DFT results

With DFT-r2SCAN, we obtain for monoclinic palladium platinum germanide Pd₂Pt₃Ge₂ (#12) an absorption of a small sphere in water (400 to 700 nm) of 18 μm²/μm³ and an absorption of a small sphere in water (700 to 1350 nm) of 5.9 μm²/μm³. Calculations on tetragonal La-Ru-Au-Al compound La₂RuAu₃Al₄ (#115) with DFT-r2SCAN yield an absorption of a small sphere in water (400 to 700 nm) of 20 μm²/μm³ and an absorption of a small sphere in water (700 to 1350 nm) of 5.9 μm²/μm³. Calculations on ScMoRh6 (P4/mmm) with DFT-r2SCAN yield an absorption of a small sphere in water (400 to 700 nm) of 7.9 μm²/μm³ and an absorption of a small sphere in water (700 to 1350 nm) of 2.2 μm²/μm³. Calculations on tetragonal yttrium indium germanide Y₃In₄Ge (#140) with DFT-r2SCAN yield an absorption of a small sphere in water (400 to 700 nm) of 16 μm²/μm³ and an absorption of a small sphere in water (700 to 1350 nm) of 5.3 μm²/μm³. With DFT-r2SCAN, we obtain for orthorhombic Sc-Zn compound Sc₃Zn (#71) an absorption of a small sphere in water (400 to 700 nm) of 20 μm²/μm³ and an absorption of a small sphere in water (700 to 1350 nm) of 7.0 μm²/μm³. With DFT-r2SCAN, we obtain for Ca3Ag3Zn8 (Immm) an absorption of a small sphere in water (400 to 700 nm) of 19 μm²/μm³ and an absorption of a small sphere in water (700 to 1350 nm) of 3.0 μm²/μm³. Calculations on tetragonal Y-Sc-Mg compound YSc₃Mg₄ (#123) with DFT-r2SCAN yield an absorption of a small sphere in water (400 to 700 nm) of 23 μm²/μm³ and an absorption of a small sphere in water (700 to 1350 nm) of 7.0 μm²/μm³. Calculations on trigonal barium gallium hydride BaGa₂H₂ (#164) with DFT-r2SCAN yield an absorption of a small sphere in water (400 to 700 nm) of 10 μm²/μm³ and an absorption of a small sphere in water (700 to 1350 nm) of 2.9 μm²/μm³.